Simulation summary

| Compound | Symmetry | Case | Functional | Result |
|---|---|---|---|---|
| TlGeI$_{3}$ | R3c, No. 161 | - | HSE06 | calculated lowest direct bandgap 1.99 eV |
| Li$_{3}$Rh$_{3}$O$_{8}$ | R-3m, No. 166 | - | r2SCAN | ρ$_{calc}$ 5.10 g cm⁻³; decomposition energy (negative if stable) 43 meV/atom; cohesive energy (E$_{coh}$) 4.41 eV per atom; electronic density of states at the Fermi level N(E$_{F}$) 0.38 per eV per atom |
| BPS$_{3}$ | P2$_{1}$3, No. 198 | - | r2SCAN+rVV10 | magnetic moment per atom 0.0 μB per atom |
| iron monosilicide | F-43m, No. 216 | non-spin-polarized | r2SCAN | V/N 16 Å³/atom |
| Na4Lu3FeO8 | C2/m | - | r2SCAN+U | highest magnetic moment on any atom 4.01 Bohr magnetons; saturation magnetic polarisation J$_{s}$ 0.00 T; energy of the lowest non-ferromagnetic order relative to the ferromagnetic state -3 meV per magnetic atom |
| CsW$_{2}$O$_{6}$ | Fd-3m, No. 227 | - | r2SCAN+rVV10 | ρ$_{calc}$ 7.25 g cm⁻³; decomposition energy (negative if stable) 27 meV/atom; cohesive energy (E$_{coh}$) 6.23 eV per atom; electronic density of states at the Fermi level N(E$_{F}$) 0.50 per eV per atom |
| 3R-Nb$_{2}$CS$_{2}$ | - | - | r2SCAN+D3 | magnetic moment per atom 0.0 μB per atom |
| NaFe$_{3}$TiO$_{7}$ | C2, No. 5 | - | r2SCAN+U | ρ$_{calc}$ 3.68 g cm⁻³; decomposition energy (negative if stable) 64 meV/atom |